the study of a defect (r²SCAN, against HSE06's band edges) predicts that O vacancy in PrAlO3 (I4/mcm) has a mid-gap defect formation enthalpy ΔH_f(V_O) under extreme oxygen-poor growth conditions of -1.59 eV. DFT-r2SCAN gives the (10-11) facet of trigonal NiSn4 (No. 152) (treated as non-magnetic) a specific surface energy of 0.38 J m⁻².